Computed values

When an In atom (bonded to 5 O; 3.55 Å from the defect) at an O vacancy with one H 4.1 Å away (charge -1; as H on metal; the missing O was bonded to 1 In and 2 Ga; the metals nearest to the vacant site are In at 1.6 Å, In at 1.6 Å, In at 2.9 Å, In at 3.2 Å and Ga at 3.5 Å) in a-In-Ga-O (cation ratio In:Ga = 2:1) is calculated with r²SCAN (remark: not checked against measurements; a learned potential made the glass; metals trap two of the electrons, and in HSE06 such forms are almost never as stable as charge +1; without the cell's charged background, about 0.2 eV higher per unit of positive charge; with the core hole its sign may differ), the initial-state In 1s binding-energy shift (relative to its element's mean in the defect-free film) is 0.14 eV and the initial-state In 1s binding-energy shift (relative to the same atom without the defect) is -0.08 eV.